Computed values

Within HISS, an O vacancy defect near the polar-face SiO2/4H-SiC interface, model no. 3 (0.6 Å into the amorphous SiO2 from interface 2, the C face, (000-1), of 4H-SiC against SiO2, total charge 0, reaction: Si-C + H2 → Si-H + H-C) (remark: one path at one site in one model; may include a change elsewhere in the stack; not checked against measurements) is found to have an energy of the initial state with respect to the neutral site plus free H2 of 0.10 eV, an ETS − E(site⁰) − E(H2, gas) of 3.04 eV and an EFS − E(site⁰) − E(H2, gas) of 0.43 eV. the gas-phase ligand exchange GaF3 + Si(CH3)3(N(CH3)2) → Ga(N(CH3)2)F2 + SiF(CH3)3 was studied in ωB97M-V//ωB97X-D3(BJ) (remark: not checked against measurements; the saddle lies below the separated products), where its enthalpy of the singlet transition state relative to the separated reactants at 298 K equals -76.4 kJ mol⁻¹. Within DFT-HSE06, lithium adatom on a free-standing trigonal-prismatic (2H) MoTe2 monolayer (remark: a charge is only barely stable) is found to have a most negative stable charge state of -1 e. the aqueous cleavage of the In-O bond of In(OH)2(H2O)-OIn(OH)2(H2O) (a cluster model of In2O3) by HF2⁻ with NH4⁺ (3 further explicit waters, etchant at 1 mol/L, its parts already together, a path on which the metal first binds the new group) was studied in PBE0-D3(BJ)/SMD//B3LYP-D4 (remark: this method missed its lab check; the change with temperature is unreliable; the metal has fewer neighbors than in many solids, so may react far more easily than its film; the metal may hold too few waters; ωB97M-V's barriers on metals are below measured ones; forms with a further bridge, which can be much lower, were left out), where its log10 k (Eyring, per bond, k in s⁻¹, 80 °C, 1 M preassociated etchant) equals 5.9. Within DFT-r2SCAN, an In atom (bonded to 6 O; 3.30 Å from the defect) at an O vacancy with one H 2.9 Å away (charge -1; as H on metal; the missing O was bonded to 2 In, 1 Ga and 1 Zn; the metals nearest to the vacant site are Ga at 1.4 Å, In at 2.0 Å, In at 2.2 Å, Zn at 2.4 Å and Ga at 3.2 Å) in amorphous multicomponent oxide with In, Ga and Zn cations in a mole ratio of 3:1:1 (remark: not checked against measurements; a learned potential made the glass; the structure isn't a minimum in HSE06; it may ionize in a larger cell; metals trap two of the electrons, and in HSE06 such forms are almost never as stable as charge +1; without the cell's charged background, about 0.2 eV higher per unit of positive charge; with the core hole its sign may differ) is found to have an initial-state In 1s binding energy relative to the average for indium in the defect-free film of -0.43 eV and an In 1s BE shift (initial state only, same atom, defective minus pristine) of -0.07 eV. inward hopping of H at the Si termination of ZrSi2(021) (cell axes with c < a < b, adsorbed H at 9.8 nm⁻² (6/cell), least-bound atom only, rest left on the surface, inward from its best surface site to its best site in the top 2.58 Å) was studied in RPBE on rescaled rev-vdW-DF2 geometries (remark: not checked against measurements), where its overall ΔE‡ (no ZPE correction) equals 1.18 eV. Within DFT-PBEsol, S diffusion along the coincidence interface of Rh(111) with bcc Ta(110) (matched at 6:5 surface cells, rotated by 19.5°, Ta strained by -0.4% and -2.4%) (remark: the same calculation in r2SCAN missed its lab check; an idealized interface; may depend on the cell's width; metastable, as the host can rebuild around the defect; the defect probably lies lower away from the interface) is found to have a segregation energy from the Rh lattice interior, most stable bulk site as reference (negative = stable segregation) of -1.07 eV. Within PBEsol on r²SCAN geometries, Hf on the Ir site in orthorhombic iridium monosilicide (IrSi) (space group Pnma) (remark: not checked against measurements) is found to have a Hf impurity formation energy, referenced to bulk Hf and bulk Ir of 0.35 eV. Al on the Ga site adjacent to the O vacancy in monoclinic gallium sesquioxide (Ga site: 6-fold O coordination, mean distance 2.00 Å, O site: 4-fold Ga coordination, mean distance 2.01 Å, net moment 0 μB (q = +2) and 1 μB (q = +1), metastable geometry for q = +1) was studied in DFT-HSE06 (remark: one charge is never the lowest (negative U); it has rearranged away from the named sites; the pair isn't bound at some charges; such energies were too low in their lab check), where its vertical electron photoionization energy of the defect in charge state +1 equals 1.34 eV. AlCl3 adsorbed on Al/Sc-terminated Al3Sc(111) precovered with 2.5 acac per nm² (2.03 nm² cell, acac: acetylacetonate) was studied in optB88-vdW//rev-vdW-DF2 (remark: the same calculation in rev-vdW-DF2 missed its lab check on clean surfaces; the layer rearranges into a higher form than its reference, and a lower one may exist), where its adsorption energy E_ads (negative = bound) equals -2.04 eV. Within DFT-r2SCAN, aluminum vacancy near the Al2O3/Al0.25Ga0.75N(0001) interface (Al0.25Ga0.75N side of interface 1, the Ga-face (0001) of Al0.25Ga0.75N facing Al2O3, 6.0 Å in, 4 N neighbours) (remark: one site in one model; the defect moves or rebonds away from this site; the same calculation in HSE06 missed its lab check) is found to have an Et − Ev (+3/0), Al0.25Ga0.75N of 0.35 eV. Ge on the Bi site in monoclinic BiSbTe3 (space group P2/m) (chemically ordered alloy) was studied in DFT-HSE06, where its nearest-neighbour Ge–Te distance, charge state -1 equals 2.87 Å and its off-center distance of the Ge dopant, charge state -1 equals 0.02 Å. Within DD-PBE0, O interstitial in amorphous In-Ga-O (In:Ga = 1:1) (at a site where it rests at charge 0 as a peroxide ion, with O bonded to Ga at 1.89 Å, In at 2.21 Å, and O bonded to In at 2.15 Å, Ga at 2.27 Å, In at 2.37 Å) (remark: a learned potential made the glass; not checked against measurements, and a related check on crystals missed; one site in one model) is found to have a charge-state transition level (2-/0) under the CBM of 1.60 eV and a charge-state transition level (2-/0) referenced to the VBM of 1.91 eV. Within DFT-HSE06, Cl on the O site adjacent to the O vacancy in cuprite red copper oxide (most stable configuration of each charge state) (remark: not checked against measurements) is found to have a lowest diagonal component of the elastic dipole tensor in its principal axes, for charge state -1 and a Fermi level at the valence band edge (positive if it swells the crystal) of -11.9 eV, an intermediate principal value of the elastic dipole tensor (positive = expansive) for charge state -1, Fermi level at the VBM of -8.7 eV and a highest principal component of the elastic dipole tensor, P_max (charge state -1, Fermi level at the valence band maximum, positive for expansion of the host) of -0.2 eV. Within PW6B95-D3(BJ)//ωB97X-D3(BJ), the pre-reactive complex for gas-phase ligand exchange between RuH2Cl2 and AlH3 to form RuH3Cl and AlH2Cl (triplet multiplicity) (remark: not checked against measurements) is found to have a ΔH(298 K) relative to separated reactants of -86.1 kJ mol⁻¹. A surface O atom (bonded to 2 La, and to Al of the adsorbate; accepting an H bond from O; 0.4 Å below the adsorbate-free surface's top heavy atom) beside the adsorbed product of the step O-H* + O-AlMe2* → (O)2AlMe* + CH4 (earlier: AlMe3 monomer binds at O-H and loses Me as CH4) on hydroxylated (0001) slab of hexagonal La2O3 (OH coverage: 10.0 nm⁻²) (adsorbed at a surface density of 0.83 × 10¹⁴ per cm²) was studied in PBEsol ΔSCF on r²SCAN+rVV10 geometries (remark: its lab check passed, but had no case like this; one of several forms of this termination; the surface is metastable, as it has a lower form; the product may have lower forms; a little less sure, as it converged slowly), where its O 1s core ionization energy (relative to the vacuum level of the surface with no adsorbate, calibrated using one experimental peak) equals 532.77 eV. The reaction O-WF5* + AcOH → O-WF4(OAc)* + HF (co-reactant's ligand exchange; following O-H* + WF6 → O-WF5* + HF; the grafted W is bonded to one O of the surface) on α-cristobalite SiO2(101) with 4.9 single silanols per nm² (1.63 nm² cell) was studied in transition-state theory on RPBE//r²SCAN+rVV10 (remark: r2SCAN+rVV10 missed its lab check on barriers; a lower path may exist), where its common logarithm of the reaction rate in s⁻¹ per open site under 1 Torr of reactant gas at 100 °C equals -15.4, its common logarithm of the reaction rate in s⁻¹ per open site under 1 Torr of reactant gas at 200 °C equals -12.4, its common logarithm of the reaction rate in s⁻¹ per open site under 1 Torr of reactant gas at 300 °C equals -10.3, its common logarithm of the reaction rate in s⁻¹ per open site under 1 Torr of reactant gas at 400 °C equals -8.9, its base-10 logarithm of the forward reaction rate constant (s⁻¹) from the adsorbed complex at 100 °C equals -5.9 and its base-10 logarithm of the forward reaction rate constant (s⁻¹) from the adsorbed complex at 200 °C equals -2.3. Within ωB97M-V//r²SCAN+rVV10, XeF2 adsorbed on hydroxylated monoclinic HfO2(001), with 7.6 bridging OH per nm² (coverage 0.95 per nm², reacted: split into Xe (unbound) and 2 × F (on Hf), 2 Xe-F bonds opened) (remark: not checked against measurements; other products may be lower) is found to have an adsorption energy of the reacted state relative to the gas-phase molecule (negative if exothermic) of -2.10 eV. the decomposition of SiBrN(CH3)2* into SiN(CH3)2* and Br* over Si/Ti-terminated TiSi2(131) in the C54 phase (lattice constants ordered a < b < c) was studied in harmonic transition-state theory on RPBE//rev-vdW-DF2 (remark: a pose with a barely broken bond is lower; an earlier saddle may be higher), where its log10 of the rate constant of the forward reaction in s⁻¹ at 200 °C equals 13.0, its log10 of the rate constant of the forward reaction in s⁻¹ at 300 °C equals 13.1 and its log10 of the rate constant of the forward reaction in s⁻¹ at 400 °C equals 13.1. gaseous AlMe2(OH2) (name: aquadimethylaluminium) was studied in binary-encounter-Bethe (BEB) theory on G0W0 levels//ωB97X-D3(BJ) (remark: not checked against measurements), where its electron-impact ionization rate constant (Maxwellian EEDF, Te = 2 eV) equals 1.4e-15 m³/s, its electron-impact ionization rate constant (Maxwellian EEDF, Te = 3 eV) equals 6.5e-15 m³/s, its electron-impact ionization rate constant (Maxwellian EEDF, Te = 5 eV) equals 2.8e-14 m³/s and its electron-impact ionization rate constant (Maxwellian EEDF, Te = 10 eV) equals 1.1e-13 m³/s. Within PBEsol (partly with r²SCAN force constants) + T-matrix and Boltzmann transport, Sn on the C site in zinc blende carborundum (net charge: +3, unpaired electrons: 3, free-carrier scattering omitted) (remark: the same calculation in r2SCAN missed its lab check on dopants that give free carriers; the defect's scattering is probably a little low; leaves out scattering by the defect's spin or reorientation; may not be converged in the phonon mesh; from a small supercell, whose images affect the defect strongly) is found to have a lattice thermal conductivity at 300 K for a defect concentration of 1 × 10¹⁷ cm⁻³ of 480 W/mK, a lattice thermal conductivity κL (300 K, 1e18 defects/cm³) of 461 W/mK, a lattice thermal conductivity κl (300 K, 1e19 defects/cm³) of 365 W/mK and a κph (T = 300 K, N_def = 1 × 10²⁰ cm⁻³) of 161 W/mK. Hf on the Zr site adjacent to N on the O site in m-zirconium(IV) oxide (charge +4, at a 3-fold site of O, C1 symmetry, local vibrational mode: the highest of 2) was studied in DFT-r2SCAN, where its KE(defect N)/KE(mode) equals 0.61, its mode kinetic energy fraction on O at 1.35 Å from the defect's N equals 0.25 and its mode kinetic energy fraction on O at 1.37 Å from the defect's N equals 0.14. the complex of HfH2(CH3O)2 with SiH3OCH3 formed when HfH(CH3O)3 and SiH4 exchange ligands in the gas phase (spin-zero state) was studied in ωB97X-D3(BJ), where its r(Hf–O) of the scissile bond equals 2.21 Å, its Hf-O Mayer bond order (bond broken by the reaction) equals 0.35, its r(Si–H) of the scissile bond equals 1.93 Å, its Si-H Mayer bond order (bond broken by the reaction) equals 0.33, its Hf–H separation for the bond created by the reaction equals 1.94 Å and its Mayer bond order (MBO) of the Hf–H bond created during the reaction equals 0.61. Within r²SCAN on HSE06 geometries, Mo on the In site in c-diindium trioxide (charge +2, spin 1/2, on the In site with 6 O at a mean 2.19 Å, about C2 symmetry, nucleus: In with 6 O at 2.11 to 2.29 Å, 3.39 Å from the atom with the most spin, mean of 2 alike) is found to have an indium-115 quadrupole coupling constant eQV_zz/h of 123 MHz and a net unpaired spin inside the atomic Voronoi polyhedron of 0.012 electrons. Within RPBE-D3//r²SCAN+rVV10, OH adsorbed on clean zinc-blende ZnS(110) (molecularly adsorbed at 0.82 per nm²) (remark: the same calculation in r2SCAN+rVV10 missed its lab check; the gap nearly closes, so it's sensitive to the cell and method) is found to have an adsorption energy (negative if bound) of -1.20 eV. gaseous AlCl(NiPr2) (name: chloro(diisopropylamido)aluminium) was studied in binary-encounter-Bethe (BEB) theory on Hartree-Fock orbitals with an ωB97M-V threshold (remark: this method missed its lab check), where its total electron-impact ionization cross section at the peak equals 23.7 Å². Within rev-vdW-DF2, SiHCl2 on Co/Si-terminated CoSi(100) with 13.7 preadsorbed Si atoms per nm² (surface cell area 1.17 nm²) (remark: this method missed its lab check on clean surfaces) is found to have a formation energy (gas-phase references: HCl, SiH4, H2) of -2.49 eV and a change in adsorption energy relative to the clean surface (positive = weaker binding) of 0.62 eV. The metal atom (of those within 4 Å) whose 1s level changes most at interstitial H (charge +1) in amorphous In-Ga oxide (In:Ga = 1:2) was studied in LAK ΔSCF on r²SCAN geometries (remark: not checked against measurements; a learned potential made the glass; without the cell's charged background, about 0.2 eV higher per unit of positive charge; some sites include a lasting rearrangement of the glass), where its Ga 2p BE shift vs. the defect-free film's Ga mean (average of 21 Ga sites) equals 0.24 eV, its lowest Ga 2p chemical shift from the mean gallium binding energy in the defect-free film (21 sites where the atom is gallium) equals -0.14 eV, its Ga 2p chemical shift with respect to the average Ga 2p binding energy in the defect-free film, highest of 21 sites where that atom is gallium equals 0.65 eV, its Ga 2p ⟨ΔEb⟩ over the 11 sites with bonds to 4 O (zero at the mean Ga binding energy of the film without defects) equals 0.33 eV and its Ga 2p ⟨ΔEb⟩ over the 10 sites with bonds to 5 O (zero at the mean Ga binding energy of the film without defects) equals 0.15 eV. Within PBEsol on HSE06+D3(BJ) geometries, interstitial H (charge -1; 6.6 Å into the amorphous HfO2 from the interface; nearest its centre are H at 0.0 Å, Hf at 1.9 Å and Hf at 2.0 Å) in a stack of monolayer WSe2 capped with amorphous HfO2 (remark: atoms' shifts narrowly missed their lab check; one small model of the interface; includes a wider rearrangement of the stack) is found to have an initial-state shift in the 4f binding energy of one hafnium atom caused by the defect centered 1.9 Å away of -0.70 eV, an initial-state shift in the 4f binding energy of one hafnium atom caused by the defect centered 2.0 Å away of -0.24 eV, an initial-state shift in the 1s binding energy of one oxygen atom caused by the defect centered 2.1 Å away of -0.37 eV, a defect-induced O 1s XPS binding energy shift in the initial-state approximation, averaged over the 2 atoms forming the lower-valued of 2 sets located 2.3 Å from the center of the defect of -0.21 eV, an initial-state O 1s core-electron binding energy shift (ΔCEBE) induced by the defect on one atom lying 2.3 Å from its centre, the higher in value of 2 classes at that radius of -0.09 eV and a defect-induced O 1s XPS binding energy shift in the initial-state approximation, averaged over the 2 atoms forming the lower-valued of 2 sets located 2.7 Å from the center of the defect of -0.07 eV. the elementary step Hf(NH)Br4* → Hf(NH)Br3* + Br* at the Hf/N-terminated (100) surface of HfN was studied in rev-vdW-DF2, where its length of the breaking Hf-Br bond in the transition state equals 4.38 Å, its magnitude of the TS imaginary frequency with the slab atoms held fixed equals 13 cm-1, its net adsorbate charge at the transition state from Bader analysis equals -1.55 e and its ZPE correction to the forward barrier equals 0.00 eV. An O atom (bonded to 2 In and 1 Ga; 3.95 Å from the defect) at an O vacancy (charge 0; the missing O was bonded to 1 In and 2 Ga; nearest metals Ga at 1.4 Å, In at 1.7 Å, Ga at 2.6 Å, Ga at 3.5 Å and Ga at 3.5 Å) in amorphous In-Ga-O with In:Ga = 1:5 was studied in LAK on r²SCAN geometries (remark: such values missed their lab check; a learned potential made the glass; includes a lasting rearrangement of the glass), where its ¹⁷O quadrupolar coupling constant C_Q equals 4.95 MHz. Within PBEsol on rescaled r²SCAN geometries, the V_Ti–Cl complex in cubic RuTi (space group Pm-3m) (Cl coordination: 8 Ru + 5 Ti) (remark: not checked against measurements) is found to have an interstitial Cl–vacancy binding energy without zero-point correction (positive = attractive) of 4.16 eV and a zero-point-corrected vacancy binding energy E_bind of interstitial Cl (ZPE from r2SCAN, positive when binding is favorable) of 4.20 eV.